compound; symmetry; case; method; remark; lowest stable charge [e]
zeta-niobium pentoxide; -; Pt_Nb center; r2SCAN with HSE06 band edges; "a charge may not be stable; a lower state may be missing"; -3
monoclinic Al7BN8; Cm; Pt_i center, an ordered alloy; DD-RSH-CAM; "a further charge may be stable; a lower state may be missing; a charge may not be stable; the carriers may be the host's own; this method missed its lab check"; -4
tetragonal AlGaSb2; P-4m2; Pt_Ga center, an ordered alloy; r2SCAN+rVV10 with HSE06 band edges; "a charge may not be stable; a further charge may be stable"; -2
cubic Al3InP4; P-43m; Ni_Al center, an ordered alloy; DD-RSH-CAM; this method missed its lab check; -1